trigonal In6As5Sb [P3m1] (-3% biaxial strain in the (11-20) plane) was studied in DFT (LDA), where its energy relative to the unstrained structure equals 17.25 meV atom⁻¹ and its mean in-plane stress σ∥ (positive = tensile) equals -3.304 GPa.
Within MACE-MPA-0 (machine-learned potential), a sheet of GeS (-0.75% biaxial strain in its plane) is found to have an energy relative to the unstrained structure of 0.695 meV atom⁻¹ and an average in-plane stress (tensile positive) of -0.391 N/m.
rhombohedral K4ZnCSe [R3m] (-3% biaxial strain in the (0001) plane) was studied in PET-OMat-S (machine-learned potential), where its energy relative to the unstrained structure equals 6.917 meV atom⁻¹ and its mean in-plane stress σ∥ (positive = tensile) equals -1.202 GPa.
ZrNb5N6 [R32] (+3% biaxial strain in the (10-10) plane) was studied in DFT (r2SCAN) (remark: doubtful), where its energy relative to the unstrained structure equals 37.27 meV atom⁻¹.
Within SevenNet-0 (machine-learned potential), a 2D sheet of WTe2 (tungsten telluride) (+1.5% biaxial strain in its plane) is found to have an energy relative to the unstrained structure of 3.200 meV atom⁻¹ and an average in-plane stress (tensile positive) of 0.877 N/m.
Within SevenNet-0 (machine-learned potential), hexagonal W5Ge3 [P6_3/mcm] (-0.5% biaxial strain in the (10-10) plane) is found to have an energy relative to the unstrained structure of -0.961 meV atom⁻¹ and a mean in-plane stress σ∥ (positive = tensile) of -0.692 GPa.
monoclinic SnGe8Si [Cm] (-1.5% biaxial strain in the (001) plane) was studied in DFT-PBEsol, where its energy relative to the unstrained structure equals 4.520 meV atom⁻¹ and its mean in-plane stress σ∥ (positive = tensile) equals -2.084 GPa.
Within SevenNet-l3i5 (machine-learned potential), monoclinic GeSi3O8 [C2] (+1% biaxial strain in the (001) plane) is found to have an energy relative to the unstrained structure of 0.506 meV atom⁻¹ and a mean in-plane stress σ∥ (positive = tensile) of 0.548 GPa.
Within PBE+D3(BJ), monoclinic Pt2SSe3 [Cm] (-1.6% biaxial strain in the (100) plane) is found to have an energy relative to the unstrained structure of 6.365 meV atom⁻¹ and a mean in-plane stress σ∥ (positive = tensile) of -3.244 GPa.
Within PET-OMAD-S+D3(BJ) (machine-learned potential), trigonal Sn3S2Se4 [P3m1] (+1.5% uniaxial strain along [1-100]) (remark: doubtful: it relaxed to a cell whose proportions differ from the given one's by over 8%) is found to have an energy relative to the unstrained structure of 1.359 meV atom⁻¹ and a uniaxial stress σ (positive in tension) of 1.273 GPa.
orthorhombic Si5C4Ge [Imm2] (-2% uniaxial strain along [010]) was studied in PET-OMat-S (machine-learned potential), where its energy relative to the unstrained structure equals 4.578 meV atom⁻¹ and its uniaxial stress σ (positive in tension) equals -6.258 GPa.
Within EAM (force field), tetragonal Fe2Co3Pt3 [P4mm] (+0.5% uniaxial strain along [100]) is found to have an energy relative to the unstrained structure of 0.100 meV atom⁻¹ and a uniaxial stress σ (positive in tension) of 0.522 GPa.
orthorhombic Sn2Si3CGe4 [Imm2] (-1% biaxial strain in the (001) plane) was studied in GFN1-xTB (tight binding), where its energy relative to the unstrained structure equals 1.508 meV atom⁻¹ and its mean in-plane stress σ∥ (positive = tensile) equals -1.063 GPa.
orthorhombic Nb2O5 (niobia) [Pmmn] (+2% uniaxial strain along [001]) was studied in DFT-PBEsol, where its energy relative to the unstrained structure equals 3.375 meV atom⁻¹ and its uniaxial stress σ (positive in tension) equals 3.596 GPa.
Ba2LiOsO6 [Fm-3m] (-0.75% biaxial strain in the (111) plane) was studied in PET-OMat-S (machine-learned potential), where its energy relative to the unstrained structure equals 0.935 meV atom⁻¹ and its mean in-plane stress σ∥ (positive = tensile) equals -1.438 GPa.
Within DFT (r2SCAN), monoclinic Ca4GeN4 [P2_1/c] (+1.5% biaxial strain in the (010) plane) is found to have an energy relative to the unstrained structure of 4.210 meV atom⁻¹ and a mean in-plane stress σ∥ (positive = tensile) of 2.844 GPa.
Within DFT (r2SCAN), Ti3Nb2N5 [Immm] (+1% biaxial strain in the (001) plane) (remark: doubtful) is found to have an energy relative to the unstrained structure of 3.108 meV atom⁻¹.
tetragonal Fe (iron) [I4/mmm] (-1.5% biaxial strain in the (001) plane) was studied in MEAM (force field), where its energy relative to the unstrained structure equals 7.440 meV atom⁻¹ and its mean in-plane stress σ∥ (positive = tensile) equals -5.623 GPa.
Within DFT (r2SCAN), kesterite-type copper zinc tin sulfide (-1.6% biaxial strain in the (001) plane) is found to have an energy relative to the unstrained structure of 2.969 meV atom⁻¹ and a mean in-plane stress σ∥ (positive = tensile) of -1.447 GPa.
h-MgO [P63/mmc] (-0.8% biaxial strain in the (11-20) plane) was studied in rigid-ion Morse (force field), where its energy relative to the unstrained structure equals 0.631 meV atom⁻¹ and its mean in-plane stress σ∥ (positive = tensile) equals -1.113 GPa.
Within PET-OMAD-S (machine-learned potential), SnSi5C6 [Cm] (+2.4% biaxial strain in the (001) plane, other dimensions held) is found to have an energy relative to the unstrained structure of 18.12 meV atom⁻¹ and a mean in-plane stress σ∥ (positive = tensile) of 10.28 GPa.
Within EAM (force field), Ti3MoAl8 [Amm2] (+1.5% uniaxial strain along [100]) is found to have an energy relative to the unstrained structure of 0.343 meV atom⁻¹ and a uniaxial stress σ (positive in tension) of 0.377 GPa.
Within PET-OMAD-S+D3(BJ) (machine-learned potential), InBAsP [Pmn21] (-2.4% biaxial strain in the (001) plane) is found to have an energy relative to the unstrained structure of 10.26 meV atom⁻¹ and a mean in-plane stress σ∥ (positive = tensile) of -3.861 GPa.
Within PET-OMat-S+D3(BJ) (machine-learned potential), orthorhombic silicon diselenide (+1.5% biaxial strain in the (100) plane) is found to have an energy relative to the unstrained structure of 2.160 meV atom⁻¹ and a mean in-plane stress σ∥ (positive = tensile) of 0.804 GPa.
A sheet of NiIBr (+1% biaxial strain in its plane) was studied in MACE-MPA-0+D3(BJ) (machine-learned potential), where its energy relative to the unstrained structure equals 1.366 meV atom⁻¹ and its average in-plane stress (tensile positive) equals 0.513 N/m.
Within DFT (LDA), trigonal PbSiC2 [P3m1] (-3% biaxial strain in the (0001) plane, other dimensions held) is found to have an energy relative to the unstrained structure of 34.22 meV atom⁻¹ and a mean in-plane stress σ∥ (positive = tensile) of -14.67 GPa.
hexagonal ZrBeSi [P6_3/mmc] (+0.75% biaxial strain in the (10-10) plane) was studied in CHGNet 0.3.0 (machine-learned potential), where its energy relative to the unstrained structure equals 0.765 meV atom⁻¹ and its mean in-plane stress σ∥ (positive = tensile) equals 1.193 GPa.
Within DFT-PBE, cubic perovskite strontium titanium oxide (-3% biaxial strain in the (001) plane) is found to have an energy relative to the unstrained structure of 27.19 meV atom⁻¹ and a mean in-plane stress σ∥ (positive = tensile) of -12.35 GPa.
Hg2ZnTe3 [Imm2] (-2.25% uniaxial strain along [100], other dimensions held) was studied in Stillinger-Weber (force field), where its energy relative to the unstrained structure equals 3.712 meV atom⁻¹ and its uniaxial stress σ (positive in tension) equals -1.630 GPa.
monoclinic Sn3S2Se [C2/m] (-1% uniaxial strain along [001]) was studied in rev-vdW-DF2, where its energy relative to the unstrained structure equals 0.502 meV atom⁻¹ and its uniaxial stress σ (positive in tension) equals -0.609 GPa.
A 2D sheet of ZrSnS2Se2 (-1% biaxial strain in its plane) was studied in DFT (r2SCAN), where its energy relative to the unstrained structure equals 2.200 meV atom⁻¹ and its average in-plane stress (tensile positive) equals -0.869 N/m.
monoclinic HfWO5 [Pm] (+1.5% biaxial strain in the (100) plane) was studied in SevenNet-0 (machine-learned potential), where its energy relative to the unstrained structure equals 3.812 meV atom⁻¹ and its mean in-plane stress σ∥ (positive = tensile) equals 2.678 GPa.